formula; symmetry; case; method; remark; result
Mg3ZnSe4; R-3m; at 10 GPa; BLYP; -; volume 19 Å³/atom
Ga₂AlAs₃; P31m; -; PBEsol; -; electron effective mass 0.06 m_e
Zr₂S₂SeTe; P3m1; -; r2SCAN+rVV10; -; lowest optical phonon at the zone centre (negative if imaginary) 26.19 cm⁻¹
Ga₂B₅N₆P; R3m; -; LDA; -; volume 8 Å³/atom
HfNbO₄; I-4m2; at 12 GPa; r2SCAN; -; volume 13 Å³/atom
silicon carbide; Imm2; biaxial ε∥ = -0.8%, (100) plane; PET-OMat-S (machine-learned potential); -; "energy relative to the unstrained cell 2.348 meV/atom; mean in-plane stress, positive in tension -4.207 GPa"
MgCd₅Se₄Te₂; P31m; in the unit cell of MgZn₅Se₄Te₂; B3PW91; -; computed smallest direct gap 2.332 eV
Sr₂IrPtCN; F222; -; optB86b-vdW; -; density of states within about 0.4 eV of the Fermi level 0.326 states/eV per atom
Cu₂ZnSiSe₂Te₂; C2; -; r2SCAN+rVV10; -; computed band gap 0.7 eV
HfTiAg; P4/nmm; -; r2SCAN; -; lowest optical phonon at the zone centre (negative if imaginary) 70.43 cm⁻¹
CaHgIn₂F₁₀; P-1; -; PBEsol; -; "lowest optical phonon at the zone centre (negative if imaginary) 47.53 cm⁻¹; mean electronic relative permittivity 2.474; long-wavelength refractive index (mean over directions) 1.573"
InGa₃Te₃Se; P3m1; -; HSE06+D3; without LO-TO splitting; highest zone-center phonon 289 cm-1
boron monoselenide; Fmm2; -; r2SCAN+rVV10; -; formation energy -0.2 eV/atom
HgZn₄Se₂Te₃; R3m; uniaxial strain ε = +2.4% along [11-20]; PET-OMat-S+D3(BJ) (machine-learned potential); without LO-TO splitting; highest zone-center phonon 215 cm-1
K2AgOI; P4/mmm; -; SevenNet-l3i5 (machine-learned potential); -; lowest optical phonon at the zone centre (negative if imaginary) 39.69 cm⁻¹
MAX-phase Mo₂GaC; -; uniaxial strain ε = -2% along [1-100]; r2SCAN; without LO-TO splitting; highest zone-center phonon 632 cm-1